According to r²SCAN+rVV10//rev-vdW-DF2, CH₃CHOH on Mo(110) at an initial Cp coverage of 2.3 nm⁻² (simulation cell of 1.75 nm² in the surface plane) (remark: the same calculation in rev-vdW-DF2 missed its lab check on clean surfaces; the clean surface's cell may differ in width) has a change in adsorption energy from the clean surface (positive if weaker) of 0.19 eV.
At the r²SCAN+rVV10//rev-vdW-DF2 level, CH₃ adsorbate on Ru(0001) predosed with 0.6 p-cymene per square nanometre (1.59 nm² cell, cymene: p-cymene) (remark: the same calculation in rev-vdW-DF2 missed its lab check on clean surfaces; the clean surface's cell may differ in width) shows a change in adsorption energy from the clean surface (positive if weaker) of 0.12 eV.
At the rev-vdW-DF2 level, O₂ on Rh(111) with 3.0 preadsorbed PF₃ per nm² (simulation cell of 1.01 nm² in the surface plane) (remark: this method missed its lab check on clean surfaces; an adsorbed state may be short-lived) shows a change in adsorption energy from the clean surface (positive if weaker) of 0.01 eV.